Calculated properties

| crystal | space group | case | functional | remark | result |
|---|---|---|---|---|---|
| AlCl₃ adsorption on TiN(111) carrying a complete O overlayer in the positions of the next N plane | - | molecularly adsorbed at 1.08 per nm² | RPA@PBEsol//r2SCAN+rVV10 | not checked against measurements; an idealized termination; counts from the monomer, though the vapour can be largely dimers; a bond of the surface opens | adsorption energy (negative if bound) -1.32 eV |
| amorphous In-Zn-O with In:Zn = 1:1 | - | O atom (bonded to 1 In and 3 Zn; 2.95 Å from the defect) at interstitial H (charge -1; as a hydroxyl; nearest metals In at 2.3 Å, In at 2.7 Å, Zn at 2.8 Å, In at 2.8 Å and Zn at 3.0 Å) | LAK on r2SCAN geometries | such values missed their lab check; a learned potential made the glass; it may ionize in a larger cell; metals trap two of the electrons, and in HSE06 such forms are almost never as stable as charge +1; includes a lasting rearrangement of the glass | ¹⁷O C_Q 1.33 MHz |
| hydroxylated monoclinic ZrO2(-111), with 4.5 bridging OH per nm² | - | reaction [C2H3O2]* + MoO2Cl2 → Cl* + [C2H3O2]MoO2Cl* at a full inhibitor layer of acetic acid (bound by AcOH + OH* → C2H3O2* + H2O; 4.5 per nm²), less one molecule per cell,, 1.33 nm² cell | HSE06-D3(BJ)//r2SCAN+rVV10 | not checked against measurements; in the adsorbed product the ligand only bridges to the surface | ΔEr for forming the adsorbed products from the non-interacting reactants -0.79 eV |
| asymmetric 27.8° grain boundary (2 -8 7)/(-10 4 1) (Σ13) in bcc W | - | - | PBEsol + Landauer transport | the same calculation in r2SCAN missed its lab check | specific resistance 1.39 fΩ m²; average electron reflection coefficient, incident from the (2 8̄ 7) grain 55.0 %; average electron reflection coefficient, incident from the (1̄0 4 1) grain 57.2 %; G/A (Landauer) 0.4047 ×10¹⁵ S/m² |
| amorphous oxide with a metal composition of In:Ga:Zn = 2:1:3 | - | Zn atom (bonded to 4 O; to 5 O without the defect; 2.37 Å from the defect) at an O vacancy holding two H (charge 0; as two H on metals; the missing O was bonded to 1 In and 2 Zn; nearest metals Zn at 2.2 Å, In at 2.2 Å, Zn at 2.4 Å, In at 2.9 Å and Zn at 3.2 Å) | r2SCAN | such values missed their lab check; a learned potential made the glass | ⁶⁷Zn C_Q 55.8 MHz; η (EFG) 0.56 |
| CH₃C(O)C(CH)CH₂ adsorbate on Ru(101̄1) | - | - | rev-vdW-DF2 | this method missed its lab check | formation energy E_f with respect to gaseous CH₄, H₂O and H₂ 3.28 eV |
| amorphous Al2O3 with 7.2 F per nm² | - | Cl atom (bonded to Zr; one of 3 alike) of intact adsorbed ZrCl4, coverage 0.90 per nm² | PBEsol ΔSCF on r2SCAN+rVV10 geometries | its lab check passed, but had no case like this; one small patch, and a learned potential made the glass; the surface is metastable, as it has a lower form; a bond of the surface opens | Cl 2p3/2 core-level binding energy (CLBE, from the surface's pre-adsorption vacuum level, aligned to one measured peak) 204.88 eV |
| cubic Li₂AgAl | F4̄3m | r2SCAN-optimized geometry | r2SCAN | - | ρ₀λ product (constant mean free path approximation) 8.88 ×10⁻¹⁶ Ω m² |
| cubic Ir | Fm3̄m | free-standing 0.77 nm thick (100) film, slab of 4 atomic layers, ordered H adlayer (6.7 atoms/nm²) on the top surface, 300 K, transport along [011] | PBEsol on rescaled r2SCAN geometries | not checked against measurements | ballistic Landauer conductance per width 17.1 G₀/nm; area-specific ballistic conductance G_bal/A 1.73 ×10¹⁵ S/m²; area-normalized ballistic conductance relative to bulk 0.845; (σ/τ)/(σ/τ)_bulk at equal constant τ 0.534; ballistic conductance normalized to the clean-film value in the same crystallographic direction 0.770 |
| amorphous In-Ga oxide (In:Ga = 3:1) | - | O atom (bonded to 4 In; 3.67 Å from the defect) at an O vacancy (charge +2; the missing O was bonded to 3 In and 1 Ga; nearest metals In at 2.2 Å, Ga at 2.3 Å, In at 2.3 Å, In at 2.8 Å and Ga at 3.1 Å) | HSE06 on r2SCAN geometries | such values missed their lab check; a learned potential made the glass | ¹⁷O C_Q 2.35 MHz |
| rhombohedral Al₅Mo | R3̄c | randomly placed Al vacancies, defect-to-lattice-site ratio 6.2:100, corresponding to 8% of the aluminum positions | PBEsol | many defects may have changed form on relaxing | density 4.11 g cm⁻³; ΔV/V0 vs. the defect-free crystal with equal site count (uncertainty ≥ 0.5 percentage points) -1.8 % |
| Be/O co-substituted wurtzite Al₀.₇₅Sc₀.₂₅N (2.08% of cation sites Be, 2.08% of anion sites O) | - | no applied stress, one SQS realization with cell contents Al₃₅Sc₁₂BeN₄₇O, uniformly poled (one domain) | HSE06 | the same calculation in r2SCAN+rVV10 missed its lab check | piezoelectric tensor component d33 15.5 pm/V; piezoelectric tensor component d31 -5.7 pm/V; piezoelectric tensor component d15 -2.3 pm/V; d33,f (clamped film, along c) 9.47 pm/V |
| GaN | - | point defect Mo_Ga, orientation-averaged, defect charge +1, spin moment 2 μB, concentration 1·10²⁰ cm⁻³, neglecting scattering by free electrons and holes | HSE06 (partly with r2SCAN force constants) + T-matrix and Boltzmann transport | the same calculation in r2SCAN missed its lab check on dopants that give free carriers; the defect's scattering is probably a little low; leaves out scattering by the defect's spin or reorientation; from a small supercell, whose images affect the defect strongly | relative reduction in κph (300 K) 40 %; 1/κ_defective − 1/κ_pristine at 300 K 2.8 m K/kW |
| gas-phase reaction TiEt4 + H2S → TiEt3(SH) + C2H6 | - | - | r2SCAN-D4//PBE0-D3(BJ) | not checked against measurements; the barrier from the reactants' complex may be much higher | one-step activation enthalpy at 298 K relative to the separated reactants 14.1 kJ mol⁻¹ |
| ferroelectric LiNbO₃ | - | point defect Ta_Nb, optimal growth conditions for doping, Ta at -2.05 eV and Nb at -1.31 eV on a chemical-potential scale where the pure elements are 0 | r2SCAN with HSE06 band edges | not checked against measurements | defect formation energy at the valence band maximum (q = +4) -3.90 eV; defect formation energy at the valence band maximum (q = +3) -2.66 eV; defect formation energy at the valence band maximum (q = +2) -1.69 eV; defect formation energy at the valence band maximum (q = 0) 0.00 eV; defect formation energy with EF halfway between the VBM and CBM 0.00 eV |
| anatase TiO₂ | I4₁/amd | point defect Mg_Ti | r2SCAN | this charge state isn't settled | magnesium Bader net charge at a total defect charge of +2 1.76 e; magnesium Bader net charge at a total defect charge of +1 1.76 e; magnesium Bader net charge at a total defect charge of -2 1.76 e |
| the reaction CH3N(C)CH2CHNC* → CH3N(C)CH2CH* + CN* on Al/Co-terminated CoAl(110) | - | - | harmonic transition-state theory on r2SCAN+rVV10//rev-vdW-DF2 | the same calculation in rev-vdW-DF2 missed its lab check on barriers; the slab's lower magnetic state isn't used | base-10 logarithm of the forward reaction rate constant in s⁻¹ at 200 °C 5.5; base-10 logarithm of the forward reaction rate constant in s⁻¹ at 300 °C 6.9; base-10 logarithm of the forward reaction rate constant in s⁻¹ at 400 °C 7.8 |
| Mo (110), bare | - | Mo(CO)6 adsorbed on a full inhibitor layer of hexanethiol (bound by HexSH → C6H13* + S* + ½ H2; 2.6 per nm²), surface cell area 1.54 nm², p = 10 Pa | transition-state theory on rev-vdW-DF2//r2SCAN+rVV10 | not checked against measurements; with estimated vibrations | log10 of the equilibrium fractional coverage by the intact molecule at 250 °C, ignoring reactions -8.6 |
| the gas-phase dissociative electron attachment e⁻ + CH3Br → CH2Br⁻ + H | - | - | PBE0-D3(BJ)//ωB97X-D3(BJ) | not checked against measurements | 0 K thermochemical limit for the reaction 3.38 eV |
| gas-phase dissociative electron attachment e⁻ + MoO2Cl(NEt2) → MoO2Cl + NEt2⁻ | - | - | ωB97M-V//ωB97X-D3(BJ) | not checked against measurements | 0 K thermochemical limit for the reaction 2.89 eV |
| amorphous In-Ga oxide (In:Ga = 2:1) | - | O atom (bonded to 3 In and 1 Ga; 3.16 Å from the defect) at an O vacancy (charge 0; the missing O was bonded to 2 In and 1 Ga; nearest metals In at 1.5 Å, In at 1.8 Å, Ga at 1.9 Å, Ga at 3.5 Å and In at 3.6 Å) | r2SCAN | not checked against measurements; a learned potential made the glass; with the core hole its sign may differ | initial-state O 1s binding energy relative to the average for oxygen in the defect-free film 0.15 eV; initial-state O 1s core-level binding energy shift relative to the same atom in the defect-free structure 0.05 eV |
| SiFCH₃(a) → CH₃(a) + SiF(a), CoSi(100), Co/Si termination | - | - | r2SCAN+rVV10//rev-vdW-DF2 | not checked against measurements; the slab's lower magnetic state isn't used | energy of reaction with all species adsorbed separately 0.21 eV |
| initially bare CoSi2(111), ending in a Si-Co-Si trilayer, after adsorbing 8.2 F per nm² | - | 1.10 nm² cell | r2SCAN+rVV10 | - | back-bond scission count per cell 0.0 |
| a-SiO₂ (4.1 OH/nm²) | - | reaction O-H* + Ru(cymene)(chd) → O-Ru(cymene)(chd·H)* (Ru(cymene)(chd) = (1,3-cyclohexadiene)(p-cymene)ruthenium) at a full inhibitor layer of acetic acid (bound by AcOH + OH* → C2H3O2* + H2O; 3.4 per nm²), less one molecule per cell,, 1.45 nm² surface unit cell | optB88-vdW//r2SCAN+rVV10 | not checked against measurements; one patch of a glass that a learned potential made; the slab has a lower form | ΔEr for forming the adsorbed products from the non-interacting reactants -0.69 eV |